Calculated properties

According to r²SCAN, N at the Σ5 (001) twist grain boundary in fcc Ir (one solute atom per 0.74 nm²) (remark: this method missed its lab check) has a segregation energy at the most stable site, relative to an interstitial site in bulk Ir (negative = favorable segregation) of -1.57 eV.